Q: What does r2SCAN+rVV10+SOC give for the trigonal Ti3MoAl2(10-10) surface (P-3m1, trigonal) (11.6 Å thick film)?
A: The near-Fermi-level density of states (DOS, window half-width ≈ 0.2 eV) is 0.648 states/eV per atom.

Task: estimate the r2SCAN+SOC result for the tetragonal Zr2AuAg(110) surface (P4mm, tetragonal) (7.4 Å thick film).
Answer: near-Fermi-level density of states (DOS, window half-width ≈ 0.2 eV) 0.800 states/eV per atom

Task: estimate the DFT-r2SCAN result for the orthorhombic Ti2Ta2Zn(100) surface (Fmmm, orthorhombic) (5.2 Å thick film).
Answer: near-Fermi-level density of states (DOS, window half-width ≈ 0.2 eV) 1.201 states/eV per atom

Task: estimate the DFT-r2SCAN result for tetragonal HfNi2Si2 (P4/nmm, tetragonal).
Answer: near-Fermi-level density of states (DOS, window half-width ≈ 0.2 eV) 0.403 states/eV per atom

Task: estimate the DFT-r2SCAN result for the (100) face of tetragonal Sr2FeMoO6 (SFMO) (I4/m, tetragonal) (11.0 Å thick film) (remark: doubtful).
Answer: near-Fermi-level density of states (DOS, window half-width ≈ 0.2 eV) 0.127 states/eV per atom, spin polarisation of the electronic states near the Fermi level -100 % and largest atomic spin magnetic moment 3.657 Bohr magnetons

Q: What does MS1 give for the tetragonal Ti5S4(110) surface (I4/m, tetragonal) (19.7 Å thick film)?
A: The near-Fermi-level density of states (DOS, window half-width ≈ 0.2 eV) is 0.681 states/eV per atom.

Q: What does DFT-HSE06 give for BaPd2SnSb (P4/nmm) (remark: doubtful)?
A: The near-Fermi-level density of states (DOS, window half-width ≈ 0.2 eV) is 0.387 states/eV per atom.

Task: estimate the SOGGA result for tetragonal Ag5Al2 (I4/mmm, tetragonal).
Answer: near-Fermi-level density of states (DOS, window half-width ≈ 0.2 eV) 0.261 states/eV per atom

Q: What does r2SCAN+SOC give for the tetragonal TaPt(101) surface (P4/mmm, tetragonal) (9.2 Å thick film)?
A: The near-Fermi-level density of states (DOS, window half-width ≈ 0.2 eV) is 0.739 states/eV per atom.

Task: estimate the DFT-PBEsol result for a (110) film of LaScAgGa (≈13 Å thick, Ga → Sn substitution at the outermost Ga sites).
Answer: near-Fermi-level density of states (DOS, window half-width ≈ 0.2 eV) 0.989 states/eV per atom

Task: estimate the DFT-HSE06 result for the (001) face of orthorhombic Ni3P (trinickel phosphide) (Cmcm, orthorhombic) (9.9 Å thick film).
Answer: near-Fermi-level density of states (DOS, window half-width ≈ 0.2 eV) 0.379 states/eV per atom

Q: What does DFT-HSE06 give for NiCuAl3 (R3m)?
A: The near-Fermi-level density of states (DOS, window half-width ≈ 0.2 eV) is 0.292 states/eV per atom.